Q: What does r2SCAN+rVV10 give for SiAsS [P1̄, #2]?
A: The highest phonon frequency is 555 cm-1, the highest longitudinal phonon frequency at gamma is 550 cm-1, the mean phonon frequency is 258 cm-1, the Debye temperature of the mean phonon frequency is 496 K, the widest phonon gap is 80 cm-1 and the zero point energy is 48.1 meV/atom.

Q: What does r2SCAN+rVV10 give for AgP₂Se₆ [C2/c, #15]?
A: The highest phonon frequency is 453 cm-1.

Task: estimate the r2SCAN+rVV10 result for C8H12MnN2O4S [Pmc21].
Answer: highest phonon frequency 3506 cm-1 and highest longitudinal phonon frequency at gamma 3506 cm-1

Q: What does r2SCAN+U give for CrSb₃(PO₄)₆ [R3, #146]?
A: The highest phonon frequency is 1285 cm-1, the highest longitudinal phonon frequency at gamma is 1285 cm-1, the mean phonon frequency is 518 cm-1, the Debye temperature of the mean phonon frequency is 993 K, the widest phonon gap is 278 cm-1 and the zero point energy is 96.3 meV/atom.

Task: estimate the DFT (r2SCAN) result for the magnesium zinc fluoride Mg₂ZnF₆ [Pnnm, #58].
Answer: highest phonon frequency 582 cm-1, highest longitudinal phonon frequency at gamma 582 cm-1, mean phonon frequency 302 cm-1, Debye temperature of the mean phonon frequency 579 K, widest phonon gap 0 cm-1 and zero point energy 56.2 meV/atom

Task: estimate the DFT (r2SCAN) result for Cu₂O₃ (copper(III) oxide) [Ia3̄, #206] (remark: may be too low, without LO-TO splitting).
Answer: highest phonon frequency 634 cm-1

Task: estimate the DFT (r2SCAN) result for anti-Ruddlesden–Popper Ca₄As₂O.
Answer: highest phonon frequency 490 cm-1, highest longitudinal phonon frequency at gamma 471 cm-1, mean phonon frequency 189 cm-1, Debye temperature of the mean phonon frequency 362 K, widest phonon gap 40 cm-1 and zero point energy 35.1 meV/atom

Q: What does r2SCAN+rVV10 give for Mn₃Sb₄(N₂H₄)₂(OH)₂S₈ [P1̄, #2]?
A: The highest phonon frequency is 3519 cm-1, the highest longitudinal phonon frequency at gamma is 3519 cm-1, the mean phonon frequency is 752 cm-1, the Debye temperature of the mean phonon frequency is 1443 K, the widest phonon gap is 1723 cm-1 and the zero point energy is 139.9 meV/atom.

Q: What does r2SCAN+rVV10 give for BaPb₂(CO₃)₂F₂ [R3̄m, #166]?
A: The highest phonon frequency is 1516 cm-1, the highest longitudinal phonon frequency at gamma is 1516 cm-1, the mean phonon frequency is 430 cm-1, the Debye temperature of the mean phonon frequency is 825 K, the widest phonon gap is 334 cm-1 and the zero point energy is 80.0 meV/atom.

Task: estimate the DFT (r2SCAN) result for B2 ScRu [Pm-3m].
Answer: highest phonon frequency 304 cm-1, mean phonon frequency 175 cm-1, Debye temperature of the mean phonon frequency 335 K, widest phonon gap 0 cm-1, zero point energy 32.5 meV/atom and isochoric specific heat at 298 K 0.320 J/(g K)

Q: What does DFT (r2SCAN) give for LiSr2ReO6 [I4/m]?
A: The highest phonon frequency is 836 cm-1, the mean phonon frequency is 331 cm-1, the Debye temperature of the mean phonon frequency is 636 K, the widest phonon gap is 98 cm-1, the zero point energy is 61.6 meV/atom and the isochoric specific heat at 298 K is 0.421 J/(g K).

Task: estimate the DFT (r2SCAN) result for KLiYF₅ (KLYF) [P2₁/c, #14].
Answer: highest phonon frequency 575 cm-1, highest longitudinal phonon frequency at gamma 575 cm-1, mean phonon frequency 263 cm-1, Debye temperature of the mean phonon frequency 504 K, widest phonon gap 0 cm-1 and zero point energy 48.9 meV/atom

Task: estimate the r2SCAN+rVV10 result for Au2TeS [Cm] (remark: may be too low, without LO-TO splitting).
Answer: highest phonon frequency 321 cm-1

Q: What does DFT (r2SCAN) give for the erbium cadmium sulfide Er₂CdS₄ [Fd3̄m, #227]?
A: The highest phonon frequency is 343 cm-1, the mean phonon frequency is 180 cm-1, the Debye temperature of the mean phonon frequency is 346 K, the widest phonon gap is 20 cm-1, the zero point energy is 33.5 meV/atom and the isochoric specific heat at 298 K is 0.281 J/(g K).

Q: What does DFT (r2SCAN) give for the magnesium chromium selenide MgCrSe₂ [P4/mmm, #123]?
A: The highest phonon frequency is 299 cm-1, the mean phonon frequency is 157 cm-1, the Debye temperature of the mean phonon frequency is 301 K, the widest phonon gap is 0 cm-1, the zero point energy is 29.2 meV/atom and the isochoric specific heat at 298 K is 0.404 J/(g K).

Q: What does DFT (r2SCAN) give for AgAsSeS [Pm, #6] (remark: may be too low, without LO-TO splitting)?
A: The highest phonon frequency is 412 cm-1.

Task: estimate the DFT (r2SCAN) result for Ti5Ga3 [P63/mcm].
Answer: highest phonon frequency 319 cm-1, mean phonon frequency 197 cm-1, Debye temperature of the mean phonon frequency 377 K, widest phonon gap 0 cm-1, zero point energy 36.6 meV/atom and isochoric specific heat at 298 K 0.410 J/(g K)

Task: estimate the r2SCAN+rVV10 result for C6H7NS [Pc].
Answer: highest phonon frequency 3174 cm-1, mean phonon frequency 1173 cm-1, Debye temperature of the mean phonon frequency 2251 K, widest phonon gap 923 cm-1, zero point energy 218.2 meV/atom and isochoric specific heat at 298 K 1.05 J/(g K)

Q: What does r2SCAN+U give for the strontium titanium oxide Sr₂Ti₆O₁₃ [C2/m, #12]?
A: The highest phonon frequency is 902 cm-1, the highest longitudinal phonon frequency at gamma is 902 cm-1, the mean phonon frequency is 356 cm-1, the Debye temperature of the mean phonon frequency is 683 K, the widest phonon gap is 0 cm-1 and the zero point energy is 66.2 meV/atom.

Q: What does DFT (r2SCAN) give for the Ti-Ta-Al compound TiTaAl [P6₃/mmc, #194]?
A: The highest phonon frequency is 375 cm-1, the mean phonon frequency is 224 cm-1, the Debye temperature of the mean phonon frequency is 430 K, the widest phonon gap is 26 cm-1, the zero point energy is 41.7 meV/atom and the isochoric specific heat at 298 K is 0.262 J/(g K).

Q: What does r2SCAN+U give for V₂(SO₄)₃ (vanadium(III) sulfate) [C2/c, #15]?
A: The highest phonon frequency is 1377 cm-1, the mean phonon frequency is 522 cm-1, the Debye temperature of the mean phonon frequency is 1001 K, the widest phonon gap is 119 cm-1, the zero point energy is 97.0 meV/atom and the isochoric specific heat at 298 K is 0.685 J/(g K).

Q: What does DFT (r2SCAN) give for K2CrO4 [Pnma]?
A: The highest phonon frequency is 991 cm-1 and the highest longitudinal phonon frequency at gamma is 991 cm-1.

Q: What does r2SCAN+U give for monoclinic potassium chromium trifluoride?
A: The highest phonon frequency is 587 cm-1, the highest longitudinal phonon frequency at gamma is 587 cm-1, the mean phonon frequency is 217 cm-1, the Debye temperature of the mean phonon frequency is 416 K, the widest phonon gap is 0 cm-1 and the zero point energy is 40.3 meV/atom.

Task: estimate the r2SCAN+U result for LaFe₃(BO₃)₄ (lanthanum iron borate) [R32, #155].
Answer: highest phonon frequency 1406 cm-1, highest longitudinal phonon frequency at gamma 1400 cm-1, mean phonon frequency 519 cm-1, Debye temperature of the mean phonon frequency 995 K, widest phonon gap 182 cm-1 and zero point energy 96.4 meV/atom